DFT results

wurtzite aluminum nitride (space group P6<sub>3</sub>mc, no. 186), H interstitial defect paired with Al-site Mg, charge -1, spin 1/2, about Cs symmetry, nucleus: N with 4 Al at 1.89 to 1.92 Å, 2.32 Å from the atom with the most spin by hybrid DFT (HSE06) (remark: this charge is never the stable one) => isotropic ¹⁴N hyperfine coupling a 8.80 MHz, axial ¹⁴N hyperfine coupling b (A∥ = a + 2b) 2.95 MHz, quadrupole coupling eQVzz/h of ¹⁴N 0.04 MHz, net spin on the atom (in its Voronoi cell) 0.052 electrons, net s spin on the atom (in its PAW sphere) 0.004 electrons, net p spin on the atom (in its PAW sphere) 0.036 electrons